Computed values

paramelaconite (Cu4O3), nitrogen at the oxygen position (site 1 of 2), 8.33% N-doped | DFT-PBEsol | density of states within about 0.4 eV of the Fermi level: 0.399 states/eV per atom | spin polarisation near the Fermi level: -0.34 % | net spin moment of the cell: 2.237 μB | largest spin moment on one atom: 0.320 μB
triclinic Pb6SSeTe4 (space group P1, #1), indium at the lead position (next to 2 S and 4 Te), 1 out of 18 | r2SCAN+rVV10 | substitution energy: 0.52 eV
monoclinic ordered Hf0.5Ti0.5SSe (space group Pm, #6), ultrathin sheet, 1 layer thick | DFT-r2SCAN | electron affinity: 5.45 eV
monoclinic Ba2CaPbSe4 (space group P2/m, #10) | DFT-r2SCAN | bulk modulus: 44 GPa
hexagonal IrTa3Zr2 (space group P63/mmc, #194) | DFT-HSE06 | density of states within about 0.4 eV of the Fermi level: 0.480 states/eV per atom
trigonal MgN2Zn2 (space group P-3m1, #164), (11-20) surface, t_film = 8.3 Å | PET-OMat-S (machine-learned potential) | surface energy: 1.54 J/m²
hexagonal GaSnTi4 (space group P-6m2, #187), aluminum at the gallium position, 1 out of 6 | DFT-r2SCAN | density of states within about 0.4 eV of the Fermi level: 0.881 states/eV per atom
cubic palladium diselenide (space group Pa-3, #205) | optB88-vdW (remark: doubtful: it includes the strain energy of another functional's geometry) | formation energy: -0.21 eV per atom
Sr2MgCu3As4 (space group P-4m2), Al substituting for As (site 2 of 3), 1 in 16 | r2SCAN+rVV10 | density of states within about 0.4 eV of the Fermi level: 0.177 states/eV per atom
CrAu5 (space group Cmmm), neutral Cr vacancy, 24-atom cell, Au-rich | DFT-r2SCAN | formation energy: 0.41 eV
tetragonal CuFeGa2Hf2Ir2 (space group P-4m2, #115), neutral gallium on the copper site, relative to the pure elements, supercell of 32 atoms | DFT-r2SCAN | formation energy: 0.39 eV
tetragonal MoTa5 (space group P4/mmm, #123), (110) surface, t_film = 4.6 Å | DFT-r2SCAN | mean distance to the nearest neighbour: 2.653 Å | distance between the film's outermost nuclei: 2.276 Å | shortest distance between two atoms: 2.608 Å
tetragonal AsFrNa2S4 (space group I-42m, #121) | DFT-PBEsol | elastic Debye temperature: 175.3 K
monoclinic CoIS (space group C2/m, #12) | DFT-PBEsol | calculated band gap: 0.20 eV
NiAl7 (space group Fm-3m), neutral Al vacancy (next to 12 Al), 64-atom cell | HSE12 (remark: doubtful) | density of states within about 0.4 eV of the Fermi level: 0.357 states/eV per atom
orthorhombic zinc tetraborate (space group Cmcm, #63), germanium at the boron position (site 1 of 2), 1 out of 16 | BLYP+D3 | calculated widest gap near the Fermi level: 2.948 eV | calculated gap between filled and empty levels: 0.431 eV